Relaxed structures from a DFT study of Al(N(CH3)2)3 adsorbed on Al-terminated θ-CuAl2(001) precovered with 3.8 N(CH3)2 per nm²

They can include metastable forms and reference structures, such as a clean host or a free molecule. Learned potentials proposed many of the starting structures, and made any amorphous part.

A slab (Al81C20Cu30H60N10), relaxed in rev-vdW-DF2 with the first 60 atoms held:
201
Lattice="13.5152 0 0 0 13.5152 0 0 0 32.5" pbc="T T F"
Al 2.275 0.068 6
Al 5.474 0.428 6
Al 13.447 2.275 6
Al 3.131 2.635 6
Al 7.681 2.771 6
Al 10.88 3.131 6
Al 5.338 4.978 6
Al 8.537 5.338 6
Al 13.087 5.474 6
Al 2.771 5.834 6
Al 10.744 7.681 6
Al 0.428 8.041 6
Al 4.978 8.177 6
Al 8.177 8.537 6
Al 2.635 10.384 6
Al 5.834 10.744 6
Al 10.384 10.88 6
Al 0.068 11.24 6
Al 8.041 13.087 6
Al 11.24 13.447 6
Cu 0 0 7.218
Cu 9.461 1.352 7.218
Cu 5.406 2.703 7.218
Cu 1.352 4.055 7.218
Cu 10.812 5.406 7.218
Cu 6.758 6.758 7.218
Cu 2.703 8.109 7.218
Cu 12.164 9.461 7.218
Cu 8.109 10.812 7.218
Cu 4.055 12.164 7.218
Al 3.987 0.924 8.435
Al 7.186 1.284 8.435
Al 11.736 1.419 8.435
Al 1.419 1.779 8.435
Al 9.393 3.627 8.435
Al 12.591 3.987 8.435
Al 3.627 4.122 8.435
Al 6.826 4.482 8.435
Al 1.284 6.33 8.435
Al 4.482 6.69 8.435
Al 9.033 6.826 8.435
Al 12.232 7.186 8.435
Al 6.69 9.033 8.435
Al 9.889 9.393 8.435
Al 0.924 9.529 8.435
Al 4.122 9.889 8.435
Al 12.096 11.736 8.435
Al 1.779 12.096 8.435
Al 6.33 12.232 8.435
Al 9.529 12.591 8.435
Cu 0 0 9.653
Cu 9.461 1.352 9.653
Cu 5.406 2.703 9.653
Cu 1.352 4.055 9.653
Cu 10.812 5.406 9.653
Cu 6.758 6.758 9.653
Cu 2.703 8.109 9.653
Cu 12.164 9.461 9.653
Cu 8.109 10.812 9.653
Cu 4.055 12.164 9.653
Al 5.537 0.397 10.746
Al 5.334 5.012 10.725
Al 2.802 5.834 10.707
Al 2.605 10.411 10.721
Al 5.807 10.732 10.71
Al 10.428 10.884 10.698
Al 11.244 13.415 10.69
Al 2.292 0.118 10.776
Al 13.361 2.271 10.769
Al 3.116 2.633 10.819
Al 7.664 2.815 10.783
Al 10.844 3.1 10.842
Al 8.515 5.344 10.83
Al 13.099 5.452 10.815
Al 10.755 7.698 10.821
Al 0.438 7.965 10.792
Al 4.98 8.207 10.771
Al 8.249 8.568 10.797
Al 0.015 11.238 10.83
Al 8.046 13.067 10.863
Cu 5.43 2.739 12.146
Cu 6.825 6.858 12.132
Cu 2.747 8.109 12.076
Cu 8.191 10.806 12.112
Cu 4.097 12.237 12.098
Cu 13.5 13.457 12.139
Cu 9.397 1.353 12.176
Cu 1.286 4.022 12.172
Cu 10.757 5.391 12.244
Cu 12.254 9.395 12.159
Al 3.984 0.992 12.942
Al 1.405 1.722 12.949
Al 3.684 4.358 12.888
Al 12.461 7.033 12.95
Al 6.48 9.154 12.903
Al 1.049 9.602 12.902
Al 1.797 12 12.889
Al 9.938 12.462 12.858
Al 7.085 1.081 12.958
Al 9.06 3.699 12.963
Al 12.42 3.731 12.979
Al 9.128 7.136 12.957
Al 1.642 6.261 13.143
Al 3.995 9.988 13.136
Al 6.289 11.925 13.117
Al 11.631 1.039 13.169
Al 6.433 4.731 13.194
Al 4.556 6.863 13.175
Al 10.131 9.766 13.193
Al 12.46 11.583 13.643
N 2.702 1.345 14.504
N 0.266 6.669 14.539
N 6.776 13.251 14.546
N 11.962 2.421 14.581
N 7.761 4.187 14.576
N 9.56 8.426 14.569
H 9.87 2.677 14.83
H 8.88 12.971 14.792
H 4.724 0.068 14.946
H 6.675 2.385 14.864
H 2.983 3.44 14.877
H 0.059 4.583 14.852
H 8.759 6.032 14.921
H 11.421 7.457 14.937
H 0.423 8.777 14.902
H 7.693 9.435 14.872
H 2.66 12.746 14.895
H 0.499 2.08 15.009
C 2.373 0.187 15.372
C 3.007 2.475 15.41
C 10.794 2.722 15.426
C 0.007 5.519 15.426
C 0.531 7.817 15.433
C 8.458 8.885 15.443
C 7.956 12.982 15.388
C 13.049 2.12 15.528
C 7.246 3.118 15.453
C 8.245 5.241 15.483
C 10.621 7.969 15.489
N 12.611 11.562 15.516
C 5.663 13.444 15.491
H 1.302 0.138 15.613
H 1.095 10.907 15.698
H 10.624 12.201 15.785
H 4.002 2.361 15.873
H 10.886 3.715 15.902
H 12.535 5.598 15.919
H 1.545 7.768 15.868
H 7.866 12.011 15.908
H 12.879 1.152 16.032
H 8.058 2.606 15.998
H 7.407 5.698 16.041
H 7.971 8.04 15.959
H 11.067 8.82 16.034
H 5.834 0.8 16.149
H 5.537 12.551 16.131
H 8.074 0.259 16.151
H 10.692 1.959 16.221
H 2.257 2.542 16.219
H 6.547 3.542 16.199
H 8.966 4.832 16.213
H 0.785 5.457 16.211
H 10.217 7.252 16.227
H 8.85 9.581 16.208
H 2.941 0.24 16.317
H 13.126 2.904 16.304
H 13.313 7.839 16.256
C 0.226 11.162 16.324
C 11.5 11.899 16.377
H 13.505 10.279 16.962
H 11.194 11.044 17.026
H 0.537 11.966 17.031
H 11.748 12.734 17.074
H 0.685 8.068 18.465
H 12.808 7.023 18.849
C 13.479 7.804 19.265
H 2.184 6.315 19.428
H 12.866 8.693 19.472
H 0.784 5.301 19.861
H 1.124 10.311 20.112
C 1.418 6.142 20.212
N 0.637 7.338 20.462
H 13.253 11.363 20.5
C 0.631 10.862 20.926
H 1.941 5.813 21.121
H 1.325 11.662 21.255
Al 0.58 8.213 22.023
N 0.286 9.977 22.025
H 0.047 5.503 22.814
H 12.265 11.218 22.81
C 13.189 10.694 23.129
H 0.353 11.465 23.547
N 0.811 7.325 23.557
C 0.476 5.924 23.735
H 12.918 10.006 23.942
H 1.367 5.318 24.001
H 13.25 5.782 24.547
H 1.63 8.967 24.598
C 1.364 7.913 24.762
H 2.281 7.383 25.089
H 0.648 7.872 25.609

A slab (Al81C20Cu30H60N10), relaxed in rev-vdW-DF2 with the first 60 atoms held:
201
Lattice="13.5152 0 0 0 13.5152 0 0 0 32.5" pbc="T T F"
Al 2.275 0.068 6
Al 5.474 0.428 6
Al 13.447 2.275 6
Al 3.131 2.635 6
Al 7.681 2.771 6
Al 10.88 3.131 6
Al 5.338 4.978 6
Al 8.537 5.338 6
Al 13.087 5.474 6
Al 2.771 5.834 6
Al 10.744 7.681 6
Al 0.428 8.041 6
Al 4.978 8.177 6
Al 8.177 8.537 6
Al 2.635 10.384 6
Al 5.834 10.744 6
Al 10.384 10.88 6
Al 0.068 11.24 6
Al 8.041 13.087 6
Al 11.24 13.447 6
Cu 0 0 7.218
Cu 9.461 1.352 7.218
Cu 5.406 2.703 7.218
Cu 1.352 4.055 7.218
Cu 10.812 5.406 7.218
Cu 6.758 6.758 7.218
Cu 2.703 8.109 7.218
Cu 12.164 9.461 7.218
Cu 8.109 10.812 7.218
Cu 4.055 12.164 7.218
Al 3.987 0.924 8.435
Al 7.186 1.284 8.435
Al 11.736 1.419 8.435
Al 1.419 1.779 8.435
Al 9.393 3.627 8.435
Al 12.591 3.987 8.435
Al 3.627 4.122 8.435
Al 6.826 4.482 8.435
Al 1.284 6.33 8.435
Al 4.482 6.69 8.435
Al 9.033 6.826 8.435
Al 12.232 7.186 8.435
Al 6.69 9.033 8.435
Al 9.889 9.393 8.435
Al 0.924 9.529 8.435
Al 4.122 9.889 8.435
Al 12.096 11.736 8.435
Al 1.779 12.096 8.435
Al 6.33 12.232 8.435
Al 9.529 12.591 8.435
Cu 0 0 9.653
Cu 9.461 1.352 9.653
Cu 5.406 2.703 9.653
Cu 1.352 4.055 9.653
Cu 10.812 5.406 9.653
Cu 6.758 6.758 9.653
Cu 2.703 8.109 9.653
Cu 12.164 9.461 9.653
Cu 8.109 10.812 9.653
Cu 4.055 12.164 9.653
Al 2.302 0.079 10.71
Al 5.507 0.401 10.72
Al 5.306 4.978 10.707
Al 2.774 5.798 10.726
Al 2.573 10.413 10.747
Al 10.381 10.914 10.69
Al 11.197 13.443 10.698
Al 13.376 2.245 10.799
Al 3.13 2.604 10.771
Al 7.672 2.848 10.793
Al 10.869 3.115 10.824
Al 8.526 5.361 10.819
Al 13.109 5.468 10.827
Al 10.779 7.712 10.841
Al 0.445 7.996 10.779
Al 4.994 8.181 10.819
Al 8.263 8.542 10.767
Al 5.818 10.695 10.777
Al 8.096 13.09 10.835
Al 0.064 11.26 10.861
Cu 13.435 0.005 12.111
Cu 5.363 2.704 12.076
Cu 1.286 3.951 12.133
Cu 2.68 8.07 12.145
Cu 8.121 10.873 12.137
Cu 4.01 12.089 12.1
Cu 9.372 1.42 12.159
Cu 10.866 5.422 12.245
Cu 6.824 6.792 12.172
Cu 12.225 9.46 12.171
Al 7.061 1.212 12.905
Al 1.629 1.654 12.903
Al 4.427 6.457 12.888
Al 4.125 9.82 12.943
Al 11.695 11.867 12.859
Al 6.31 12.329 12.891
Al 12.5 3.682 12.961
Al 9.162 3.78 12.956
Al 9.208 7.088 12.981
Al 12.565 7.117 12.96
Al 6.709 9.092 12.951
Al 1.024 9.719 12.953
Al 4.113 0.825 13.131
Al 6.471 4.552 13.142
Al 1.812 12.39 13.112
Al 11.498 1.051 13.189
Al 3.556 3.956 13.171
Al 1.673 6.079 13.195
Al 9.991 9.784 13.167
Al 9.176 12.744 13.63
N 7.84 4.147 14.548
N 5.406 9.459 14.502
N 1.323 11.056 14.539
N 12.066 2.391 14.569
N 0.344 6.628 14.573
N 9.667 8.4 14.579
H 8.042 6.237 14.848
H 11.764 8.171 14.819
H 12.721 11.177 14.791
H 0.422 1.39 14.87
H 7.709 2.04 14.928
H 10.2 3.351 14.939
H 12.769 4.835 14.93
H 5.155 7.357 14.864
H 1.456 8.413 14.864
H 3.386 10.807 14.942
H 5.491 11.571 14.898
H 7.613 8.72 15.02
C 13.17 1.935 15.442
C 7.568 3.003 15.446
C 8.093 5.303 15.429
C 10.843 8.107 15.419
C 5.096 8.322 15.396
C 5.724 10.607 15.385
C 0.131 11.303 15.374
C 11.001 2.836 15.489
C 13.364 5.577 15.481
C 0.868 7.692 15.451
C 8.583 8.702 15.531
C 2.437 10.88 15.486
N 9.035 12.772 15.501
H 6.783 10.623 15.679
H 7.027 13.395 15.69
H 6.54 3.038 15.849
H 4.088 8.418 15.833
H 11.037 12.18 15.755
H 0.143 12.319 15.807
H 9.078 5.23 15.926
H 10.767 7.108 15.885
H 10.555 1.979 16.024
H 0.139 2.781 15.959
H 0.686 5.059 15.984
H 0.058 8.22 15.986
H 8.747 9.682 16.016
H 2.304 9.98 16.113
H 12.782 1.236 16.206
H 11.399 3.548 16.235
H 7.311 5.37 16.21
H 1.551 7.259 16.207
H 5.824 8.268 16.225
H 10.936 8.864 16.221
H 0.087 10.573 16.203
H 2.518 11.756 16.158
H 8.276 3.001 16.293
H 12.709 6.011 16.257
H 8.525 7.931 16.321
H 5.11 10.567 16.303
C 7.9 13.146 16.314
C 10.154 12.444 16.355
H 8.122 0.51 16.962
H 9.93 11.585 17.032
H 7.6 12.329 17.011
H 10.437 13.291 17.024
H 3.319 7.132 17.982
H 5.581 6.214 18.414
H 3.819 8.77 18.481
C 3.444 7.796 18.865
H 6.128 7.853 18.861
C 5.651 6.933 19.26
H 2.448 7.964 19.3
N 4.348 7.214 19.838
H 6.329 6.505 20.013
H 5.119 4.396 20.715
H 2.943 9.576 21.191
Al 3.92 6.878 21.545
H 1.241 9.279 21.646
C 5.321 4.394 21.797
H 6.421 4.329 21.939
C 2.292 9.197 21.993
H 4.886 3.464 22.217
N 2.638 7.832 22.344
N 4.762 5.574 22.431
H 2.399 9.878 22.861
H 0.739 7.335 23.158
C 1.815 7.321 23.426
H 2.083 6.282 23.667
C 4.977 5.577 23.868
H 6.057 5.529 24.117
H 4.57 6.491 24.324
H 4.492 4.708 24.359
H 1.926 7.924 24.35

A slab (Al80C14Cu30H42N7), relaxed in rev-vdW-DF2 with the first 60 atoms held:
173
Lattice="13.5152 0 0 0 13.5152 0 0 0 27.5" pbc="T T F"
Al 2.275 0.068 6
Al 5.474 0.428 6
Al 13.447 2.275 6
Al 3.131 2.635 6
Al 7.681 2.771 6
Al 10.88 3.131 6
Al 5.338 4.978 6
Al 8.537 5.338 6
Al 13.087 5.474 6
Al 2.771 5.834 6
Al 10.744 7.681 6
Al 0.428 8.041 6
Al 4.978 8.177 6
Al 8.177 8.537 6
Al 2.635 10.384 6
Al 5.834 10.744 6
Al 10.384 10.88 6
Al 0.068 11.24 6
Al 8.041 13.087 6
Al 11.24 13.447 6
Cu 0 0 7.218
Cu 9.461 1.352 7.218
Cu 5.406 2.703 7.218
Cu 1.352 4.055 7.218
Cu 10.812 5.406 7.218
Cu 6.758 6.758 7.218
Cu 2.703 8.109 7.218
Cu 12.164 9.461 7.218
Cu 8.109 10.812 7.218
Cu 4.055 12.164 7.218
Al 3.987 0.924 8.435
Al 7.186 1.284 8.435
Al 11.736 1.419 8.435
Al 1.419 1.779 8.435
Al 9.393 3.627 8.435
Al 12.591 3.987 8.435
Al 3.627 4.122 8.435
Al 6.826 4.482 8.435
Al 1.284 6.33 8.435
Al 4.482 6.69 8.435
Al 9.033 6.826 8.435
Al 12.232 7.186 8.435
Al 6.69 9.033 8.435
Al 9.889 9.393 8.435
Al 0.924 9.529 8.435
Al 4.122 9.889 8.435
Al 12.096 11.736 8.435
Al 1.779 12.096 8.435
Al 6.33 12.232 8.435
Al 9.529 12.591 8.435
Cu 0 0 9.653
Cu 9.461 1.352 9.653
Cu 5.406 2.703 9.653
Cu 1.352 4.055 9.653
Cu 10.812 5.406 9.653
Cu 6.758 6.758 9.653
Cu 2.703 8.109 9.653
Cu 12.164 9.461 9.653
Cu 8.109 10.812 9.653
Cu 4.055 12.164 9.653
Al 7.659 2.827 10.705
Al 8.527 5.35 10.725
Al 0.429 8.004 10.73
Al 5.011 8.206 10.749
Al 10.383 10.949 10.684
Al 7.983 13.128 10.743
Al 2.288 0.083 10.783
Al 13.408 2.252 10.809
Al 3.129 2.618 10.816
Al 10.894 3.121 10.828
Al 13.118 5.478 10.795
Al 2.762 5.853 10.834
Al 10.75 7.671 10.824
Al 8.212 8.527 10.791
Al 2.597 10.393 10.833
Al 5.844 10.743 10.757
Al 11.224 0.014 10.85
Al 5.382 0.468 10.916
Al 5.375 4.98 10.857
Al 0.062 11.241 10.857
Cu 9.445 1.423 12.076
Cu 10.839 5.354 12.137
Cu 6.801 6.737 12.106
Cu 2.71 8.13 12.121
Cu 12.163 9.445 12.103
Cu 8.164 10.827 12.105
Cu 5.368 2.72 12.227
Cu 1.328 4.056 12.196
Cu 4.023 12.255 12.247
Cu 13.425 0.011 12.264
Al 8.992 3.776 12.844
Al 11.707 11.745 12.841
Al 1.647 1.654 12.919
Al 3.671 4.338 12.941
Al 4.369 9.861 12.907
Al 7.199 1.295 12.982
Al 12.523 3.71 12.971
Al 12.44 7.069 12.962
Al 1.698 11.886 12.985
Al 6.416 12.271 12.961
Al 4.542 6.788 13.054
Al 9.083 6.86 13.051
Al 6.815 8.99 13.133
Al 9.894 9.367 13.062
Al 0.797 9.157 13.193
Al 9.205 12.75 13.329
Al 1.51 6.344 13.544
Al 11.268 0.949 13.647
Al 6.578 4.64 13.608
Al 4.498 0.828 13.758
N 1.283 10.563 14.529
N 2.697 1.43 14.583
N 11.949 2.608 14.589
H 12.955 11.578 14.84
H 0.309 1.708 14.92
H 10.016 3.459 14.936
H 3.151 9.567 14.895
N 9.991 0.017 15.043
H 2.535 12.873 15.007
H 2.047 3.426 15.129
H 8.676 1.696 15.2
H 3.805 3.167 15.187
H 5.193 11.901 15.323
N 5.369 0.494 15.402
C 2.829 2.69 15.374
C 10.997 3.38 15.426
N 6.637 4.868 15.447
N 1.485 6.474 15.406
C 2.372 10.129 15.436
C 0.183 11.007 15.414
C 2.345 0.325 15.502
C 13.067 2.258 15.488
H 8.738 5.053 15.458
H 12.956 5.97 15.507
H 11.057 11.741 15.462
H 11.365 4.403 15.609
H 3.479 7.071 15.741
H 1.291 0.346 15.822
C 9.056 0.863 15.811
H 4.573 4.967 15.805
H 5.833 2.508 15.86
H 0.01 3.157 15.931
H 13.196 10.149 15.894
H 2.844 10.988 15.943
C 10.508 12.528 15.995
C 5.453 12.709 16.029
H 8.195 0.261 16.145
C 7.88 5.116 16.145
C 0.308 6.128 16.171
H 1.967 9.45 16.203
H 0.57 11.673 16.206
H 12.714 1.61 16.313
C 5.524 5.109 16.331
C 2.592 6.73 16.297
H 2.985 0.354 16.396
C 5.671 1.541 16.361
H 10.853 2.885 16.399
H 6.473 12.496 16.419
H 2.783 2.477 16.453
H 9.674 12.044 16.535
H 7.897 6.13 16.602
H 9.538 1.282 16.712
H 5.529 6.149 16.728
H 11.175 12.99 16.747
H 0.45 5.203 16.777
H 6.591 1.31 16.933
H 2.883 5.832 16.883
H 0.034 6.932 16.888
H 4.764 12.611 16.901
H 8.048 4.387 16.97
H 2.337 7.511 17.046
H 4.87 1.669 17.126
H 5.537 4.434 17.215
